Calculated properties

[rev-vdW-DF2] reaction Ru(Me-amd)(CO)* → Ru(CO)* + Me-amd* on Ru(10-15), Me-amd: N,N'-dimethylacetamidinate (remark: this method puts whole depositions too far uphill): ΔE_r (each adsorbed species calculated separately) = -0.27 eV